Formula	Symmetry	Case	Theory	Remark	Incompressibility [GPa]	experiment
HfTe2	P-3m1	-	PBE+D3(BJ)	-	33	-
orthorhombic InN4Sc3	Pmmm	-	DFT (PBEsol)	-	204	-
Ag	Fm-3m	-	MACE-MPA-0 (machine-learned potential)	-	82	bulk modulus = 102 GPa (fcc, 298 K, from elastic constants)
monoclinic K2NbO6Sb	Pm	-	SevenNet-l3i5 (machine-learned potential)	-	131	-
orthorhombic O8Si2SnTi	Pmmm	-	MACE-MPA-0 (machine-learned potential)	-	214	-
trigonal HgSe2Zn	P3m1	-	DFT (r2SCAN)	-	55	-
trigonal HgMnSeTe	P3m1	-	SevenNet-0 (machine-learned potential)	not the ground state	43	-
tetragonal Al2Fe	I4/mmm	with the lattice vectors of RuAl2	PET-OMat-S (machine-learned potential)	-	84	-
CdTe	-	-	PET-OMAD-S (machine-learned potential)	-	41	bulk modulus = 42 GPa (cubic ZnS type, mean cation polyhedral modulus, equals crystal's by symmetry)
trigonal BaBi4In4Sr	P-3m1	-	PET-OMat-S (machine-learned potential)	-	29	-
tetragonal BeHg2SeTe2	I-4m2	-	SevenNet-l3i5 (machine-learned potential)	-	45	-
cubic Mo3Pd	Pm-3m	-	DFT (PBEsol)	-	268	-
D022 Al3Ta	I4/mmm	-	DFT (r2SCAN)	-	144	-
tetragonal CuO2SV	P4/mmm	-	MACE-MPA-0 (machine-learned potential)	-	112	-
rock-salt BiSc	Fm-3m	-	revTPSS	-	64	-
hexagonal CdK2Sb2Zn	P-6m2	-	DFT (PBEsol)	-	25	-